Computed values

uncharged 180° domain wall in an NbOI2-type monolayer of NbOBr2, at +2% strain along the metal-oxygen chain axis with the other axis held, started between two pairs of chains, two walls per 4 cells / r²SCAN+rVV10 (remark: not checked against measurements; the wall may be at a saddle, and functionals differ widely) / domain-wall energy per unit length (negative when stripes are favoured) 0.43 meV/Å / wall width (from the steepest gradient between rows) 4.0 Å / ratio of the peak polar displacement between domain walls to that of the monodomain layer 1